| formula | system | functional | remark | mean length of the stretching bonds [Å] |
|---|---|---|---|---|
| amorphous SiO2 surface carrying 4.1 × 10¹⁴ OH/cm² | band of the Si-O stretch of OH bonded to Si (mixed with the motion of the slab's own bonds; bend of OH bonded to Si; the higher in wavenumber of 2 such; one mode per cell) at the reacting site after the step O-H* + O-Si(nPr)Cl2* → (O)2Si(nPr)Cl* + HCl (earlier: Si(nPr)Cl3 binds at O-H and loses Cl as HCl), cell covering 1.5 square nanometres | DFT-PBEsol | one small patch, and a learned potential made the glass; the product may have lower forms | 1.608 |